α-quartz SiO$_2$ in P3$_2$21, P$_{\mathrm{O}}$, charge +1, spin 1, about C1 symmetry, nucleus: O with 2 Si at 1.62 to 1.63 Å, 2.87 Å from the atom with the most spin
functional: r2SCAN on HSE06 geometries
remark: the ground state is unsure; in a test radical the isotropic part was over 25% off the all-electron value
¹⁷O isotropic hyperfine coupling constant: -19.3 MHz
b(¹⁷O) in A∥ = a + 2b: -4.52 MHz

anatase TiO$_2$ in I4$_1$/amd, V$_{\mathrm{Ti}}$, charge -1, spin 1/2, about Cs symmetry, nucleus: O with 1 O at 1.31 Å and 2 Ti at 2.01 to 2.23 Å, 1.31 Å from the atom with the most spin
functional: DD-PBE0 on HSE06 geometries
remark: this charge is never the stable one; the state is in doubt
¹⁷O isotropic hyperfine coupling constant: -32.8 MHz
b(¹⁷O) in A∥ = a + 2b: -75.3 MHz
¹⁷O NQCC: -12.7 MHz
N↑ − N↓ in the atom's Voronoi cell: 0.423 electrons

alpha-Al$_2$O$_3$ in R-3c, V$_{\mathrm{Al}}$, charge -2, spin 1/2, about C1 symmetry, nucleus: O with 3 Al at 1.77 to 1.84 Å, 2.7 Å from the atom with the most spin
functional: PBEsol on HSE06 geometries
¹⁷O isotropic hyperfine coupling constant: -2.86 MHz
b(¹⁷O) in A∥ = a + 2b: -5.77 MHz
¹⁷O NQCC: 3.52 MHz
N↑ − N↓ in the atom's Voronoi cell: 0.043 electrons

InGaZnO4 in P2/m, Ir on Ga's site, Ga and Zn ordered in rows, charge +3, spin 1/2, about Cs symmetry, nucleus: O with 1 Ir at 1.92 Å and 3 In at 2.30 to 2.33 Å, 1.92 Å from the atom with the most spin
functional: DD-PBE0 on HSE06 geometries
¹⁷O isotropic hyperfine coupling constant: -8.90 MHz
b(¹⁷O) in A∥ = a + 2b: -18.6 MHz
¹⁷O NQCC: -5.55 MHz
N↑ − N↓ in the atom's Voronoi cell: 0.107 electrons

ZrSiO4 in I41/amd, vacancy of Zr, charge -3, spin 1/2, about Cs symmetry, nucleus: O with 1 Si at 1.63 Å and 2 Zr at 2.13 to 2.32 Å, 2.86 Å from the atom with the most spin, mean of 2 alike
functional: DD-PBE0 on HSE06 geometries
remark: this charge is never the stable one; the state is in doubt
¹⁷O isotropic hyperfine coupling constant: -3.85 MHz
b(¹⁷O) in A∥ = a + 2b: -3.51 MHz
N↑ − N↓ in the atom's Voronoi cell: 0.018 electrons

cubic In$_2$O$_3$, nearest-neighbor F$_{\mathrm{i}}$–F$_{\mathrm{i}}$ pair, charge -1, spin 1/2, about C1 symmetry, nucleus: O with 3 In at 2.13 to 2.26 Å and 1 F at 2.31 Å, with the most spin
functional: r2SCAN on HSE06 geometries
remark: in a test radical the isotropic part was over 25% off the all-electron value
¹⁷O isotropic hyperfine coupling constant: -101 MHz
b(¹⁷O) in A∥ = a + 2b: -123 MHz

monoclinic HfO$_2$, Ta$_{\mathrm{i}}$, charge 0, spin 1/2, about C1 symmetry, nucleus: O with 4 Hf at 2.13 to 2.31 Å and 1 Ta at 2.19 Å, 2.19 Å from the atom with the most spin
functional: DD-PBE0 on HSE06 geometries
¹⁷O isotropic hyperfine coupling constant: -17.9 MHz
b(¹⁷O) in A∥ = a + 2b: -1.17 MHz
¹⁷O NQCC: 1.94 MHz
N↑ − N↓ in the atom's Voronoi cell: 0.011 electrons

MgO, nearest-neighbor V$_{\mathrm{Mg}}$–H$_{\mathrm{i}}$ pair, charge +1, spin 1, about Cs symmetry, nucleus: O with 6 Mg at 2.05 to 2.14 Å, 5.9 Å from the atom with the most spin
functional: r2SCAN on HSE06 geometries
remark: HSE06, which gave the structure, may spread the hole too far; in a test radical the isotropic part was over 25% off the all-electron value
¹⁷O isotropic hyperfine coupling constant: -1.82 MHz
b(¹⁷O) in A∥ = a + 2b: -3.04 MHz

ordered Hf$_{0.5}$Zr$_{0.5}$O$_2$ in Pc, nearest-neighbor V$_{\mathrm{O}}$–V$_{\mathrm{Zr}}$ pair, polar orthorhombic phase, Hf and Zr in alternate (001) planes, charge -1, spin 1/2, on the O site with 1 Hf and 2 Zr at a mean 2.11 Å, about C1 symmetry, nucleus: O with 2 Hf at 2.04 to 2.14 Å and 1 Zr at 2.07 Å, 2.73 Å from the atom with the most spin
functional: PBEsol on HSE06 geometries
remark: this charge is never the stable one
¹⁷O isotropic hyperfine coupling constant: -3.13 MHz
b(¹⁷O) in A∥ = a + 2b: -4.23 MHz
¹⁷O NQCC: 1.83 MHz
N↑ − N↓ in the atom's Voronoi cell: 0.025 electrons

monoclinic ZrO$_2$, nearest-neighbor V$_{\mathrm{O}}$–V$_{\mathrm{Zr}}$ pair, charge -3, spin 1/2, on the O site with 3 Zr at a mean 2.09 Å, about C1 symmetry, nucleus: O with 4 Zr at 2.11 to 2.30 Å, 2.11 Å from the atom with the most spin
functional: r2SCAN on HSE06 geometries
remark: in a test radical the isotropic part was over 25% off the all-electron value
¹⁷O isotropic hyperfine coupling constant: -4.79 MHz
b(¹⁷O) in A∥ = a + 2b: -1.87 MHz

ZnO, nearest-neighbor Si$_{\mathrm{Zn}}$–V$_{\mathrm{Zn}}$ pair, charge +2, spin 1, about Cs symmetry, nucleus: O with 4 Zn at 1.95 to 1.98 Å, 3.03 Å from the atom with the most spin, mean of 2 alike
functional: r2SCAN on HSE06 geometries
remark: in a test radical the isotropic part was over 25% off the all-electron value
¹⁷O isotropic hyperfine coupling constant: -2.27 MHz
b(¹⁷O) in A∥ = a + 2b: -3.62 MHz

zircon-type HfSiO$_4$, Al$_{\mathrm{Si}}$, charge +1, spin 1, about C2 symmetry, nucleus: O with 1 Si at 1.63 Å and 2 Hf at 2.13 to 2.27 Å, 2.79 Å from the atom with the most spin, mean of 2 alike
functional: DD-PBE0 on HSE06 geometries
remark: a lower, rearranged state exists
¹⁷O isotropic hyperfine coupling constant: -1.34 MHz
b(¹⁷O) in A∥ = a + 2b: -2.04 MHz
¹⁷O NQCC: -2.55 MHz
N↑ − N↓ in the atom's Voronoi cell: 0.020 electrons

4H-SiC, nearest-neighbor B$_{\mathrm{Si}}$–O$_{\mathrm{i}}$ pair, 4H polytype, charge 0, spin 1/2, on the hexagonal site of Si, about C1 symmetry, nucleus: O with 1 B at 1.38 Å and 1 C at 1.44 Å, part of the defect, 2.29 Å from the atom with the most spin
functional: HSE06 hybrid DFT
¹⁷O isotropic hyperfine coupling constant: -130 MHz
b(¹⁷O) in A∥ = a + 2b: -9.63 MHz
¹⁷O NQCC: -9.91 MHz
EFG asymmetry parameter η: 0.80
N↑ − N↓ in the atom's Voronoi cell: 0.071 electrons
integrated s spin density inside the atomic PAW sphere: 0.014 electrons